First-principles data

HSE06 ΔSCF on r2SCAN geometries run on baddeleyite (zirconia), interstitial fluorine atom (Fᵢ), charge -1, atom: Zr with 7 O at 2.07 to 2.36 Å and 1 F at 2.44 Å, 2.4 Å from the defect (remark: such values missed their lab check, which had only other elements) finished: ΔBE(Zr 3d) vs. defect-free bulk = 0.12 eV